First-principles data

## BaPd2Sb2, (100) surface slab, about 7 Å thick, with Pt for the outermost Pd
HSEsol results
remark: doubtful
work function φ: 3.87 eV

## rhombohedral CoPt2Ni (11-20) surface (R-3m), 4.0 Å film
DFT-r2SCAN results
average nearest-neighbour interatomic distance: 2.493 Å
extent of the slab's atomic coordinates along the surface normal: 2.583 Å
minimum nearest-neighbour distance: 2.317 Å

## monoclinic TaAg3Pt (Cm)
DFT-r2SCAN results
density ρ: 13.89 g/cc
average nearest-neighbour interatomic distance: 2.732 Å
unit-cell edge length a: 8.908 Å
length of lattice vector b: 3.901 Å
c-axis lattice parameter: 6.520 Å
∠(a, c) of the conventional cell: 132.4 °

## rhombohedral Zr2WMo3 (R-3m), Nb at the W position (Nb_W), 1 in 4
DFT (LDA) results
remark: doubtful: it includes the strain energy of another functional's geometry
substitution energy E_sub: 0.15 eV